{"compound": "SnSSe", "space_group": "P3m1", "system": "sheet, 4 layers", "method": "r²SCAN+D3(BJ)", "remark": "doubtful", "valence band maximum below the vacuum level [eV]": 6.52}
{"compound": "MgCdS2(11-20) surface", "space_group": "R-3m", "system": "3.8 Å film", "method": "HSE06@PBE", "valence band maximum below the vacuum level [eV]": 6.28}
{"compound": "GaAl2PAs2(0 1 0) surface", "space_group": "Imm2", "system": "6.0 Å film", "method": "PBE+D3(BJ)", "valence band maximum below the vacuum level [eV]": 5.33}
{"compound": "Li3As(1 1 0) surface", "space_group": "Fm-3m", "system": "19.5 Å film", "method": "PBE+D3(BJ)", "valence band maximum below the vacuum level [eV]": 3.93}